Compound; Space group; System; Functional; Remark; Result
WNbS4; P-6m2; tantalum substitutional on niobium (Ta_Nb), 1 in every 4 substituted; rVV10; -; "unit-cell parameter a 3.291 Å; lattice parameter c 12.34 Å; average nearest-neighbor distance at the 6-coordinate dopant site 2.478 Å; relative change in mean atomic volume 0.060 %"
SnSi2Ge3; P3m1; neutral germanium vacancy (V_Ge) (next to 4 Si), supercell of 24 atoms; PBEsol; -; average DOS within approximately ±0.4 eV of the Fermi level 0.232 states/eV per atom
ordered Sc0.25Ga0.5Al0.25N; P3m1; neutral aluminum vacancy (V_Al), 32-atom simulation cell, with respect to the elemental phases; revPBE; doubtful: it includes the strain energy of another functional's geometry; formation energy E_f 8.40 eV
BN; -; (110) surface slab, thickness ≈ 9 Å, Ga substituted for the outermost B; PBE; -; WF 3.11 eV